Q: What does r2SCAN give for monoclinic MgCdZnO3 (Cm, no. 8) (under biaxial strain of +1% in the (001) plane)?
A: The a-axis length is 12.47 Å, the unit-cell edge length b is 3.374 Å, the c lattice constant is 7.909 Å, the density is 5.175 g/cm³, the mean nearest-neighbour distance is 2.006 Å and the minimum distance from Mg to its nearest neighbors is 1.950 Å.

Task: estimate the PBE+U result for orthorhombic Cs2VO3F (Pnma, no. 62).
Answer: a-axis length 8.703 Å, unit-cell edge length b 6.635 Å and c lattice constant 11.50 Å

Task: estimate the PBEsol result for orthorhombic CoNiGeSi (Pmc21, no. 26) (-1.5% axial strain in the [100] direction).
Answer: a-axis length 3.178 Å, unit-cell edge length b 5.841 Å, c lattice constant 5.256 Å, density 7.432 g/cm³, mean nearest-neighbour distance 2.282 Å and minimum distance from Co to its nearest neighbors 2.292 Å

Task: estimate the PBE result for rhombohedral GeSi3C (R3m, no. 160).
Answer: a-axis length 3.607 Å, c lattice constant 45.18 Å, density 3.305 g/cm³, mean nearest-neighbour distance 2.133 Å, minimum distance from Si to its nearest neighbors 1.911 Å and distance from Si to its farthest first-shell neighbor 2.429 Å